First-principles data

CoAl (space group Pm-3m), under a constant hydrostatic pressure of 8 GPa, in shear on (110) along [001], other stresses relaxed, stress and strain counted from the hydrostatic state; DFT (PBEsol); shear stress (true) at 1.4% applied shear strain 2.39 GPa; shear stress (true) at 3.5% applied shear strain 5.92 GPa; shear stress (true) at 7% applied shear strain 11.4 GPa; shear stress (true) at 10.5% applied shear strain 16.3 GPa; shear stress (true) at 14% applied shear strain 20.2 GPa; shear stress (true) at 17.5% applied shear strain 23.1 GPa
platinum dialuminide (space group Fm-3m), CaF2-type, under pure shear stress on (111) along [1-10]; RPBE; shear stress (true) at 1.4% applied shear strain 0.47 GPa; shear stress (true) at 3.5% applied shear strain 1.15 GPa; shear stress (true) at 7% applied shear strain 2.13 GPa; shear stress (true) at 8.8% applied shear strain 2.44 GPa
titanium mononitride (space group Fm-3m), fully relaxed (111)[1-10] shear deformation; DFT (PBEsol); shear stress (true) at 1.4% applied shear strain 3.18 GPa; shear stress (true) at 3.5% applied shear strain 7.81 GPa; shear stress (true) at 7% applied shear strain 15.0 GPa; shear stress (true) at 10.5% applied shear strain 21.6 GPa; shear stress (true) at 14% applied shear strain 27.3 GPa; shear stress (true) at 17.5% applied shear strain 31.8 GPa
ruthenium monosilicide (space group Pm-3m), (110)[001] shear at a constant hydrostatic pressure of 4 GPa, other stress components relaxed, stress and strain relative to the hydrostatic state; DFT (PBEsol) (remark: past the first instability in r2SCAN); shear stress (true) at 35% applied shear strain 18.4 GPa; shear stress (true) at 38.5% applied shear strain 18.2 GPa
ZnTe (space group F-43m), in shear on (111) along [11-2], other stresses relaxed; DFT (PBEsol); shear stress (true) at 1.4% applied shear strain 0.26 GPa; shear stress (true) at 3.5% applied shear strain 0.63 GPa; shear stress (true) at 7% applied shear strain 1.17 GPa; shear stress (true) at 10.5% applied shear strain 1.64 GPa; shear stress (true) at 14% applied shear strain 2.02 GPa; shear stress (true) at 17.5% applied shear strain 2.33 GPa
indium(III) phosphide (space group F-43m), ordered alloy with Mg on 1 of 8 In sites, cell formula In$_7$MgP$_8$, SG F-43m, charge 0, shear plane (111), shear direction [11-2], other σ$_{ij}$ = 0; RPBE; shear stress (true) at 21% applied shear strain 2.92 GPa; shear stress (true) at 24.5% applied shear strain 3.20 GPa; shear stress (true) at 28% applied shear strain 3.44 GPa; shear stress (true) at 31.5% applied shear strain 3.61 GPa; shear stress (true) at 35% applied shear strain 3.71 GPa; shear stress (true) at 36.8% applied shear strain 3.73 GPa
elemental silver (space group Fm-3m), fully relaxed (110)[001] shear deformation; r2SCAN meta-GGA; shear stress (true) at 1.4% applied shear strain 0.58 GPa; shear stress (true) at 3.5% applied shear strain 1.48 GPa; shear stress (true) at 7% applied shear strain 3.02 GPa; shear stress (true) at 10.5% applied shear strain 4.38 GPa; shear stress (true) at 14% applied shear strain 5.46 GPa
gallium(III) phosphide (space group F-43m), fully relaxed (111)[11-2] shear deformation; RPBE; shear stress (true) at 1.4% applied shear strain 0.57 GPa; shear stress (true) at 3.5% applied shear strain 1.39 GPa; shear stress (true) at 7% applied shear strain 2.63 GPa; shear stress (true) at 10.5% applied shear strain 3.71 GPa; shear stress (true) at 14% applied shear strain 4.65 GPa; shear stress (true) at 17.5% applied shear strain 5.42 GPa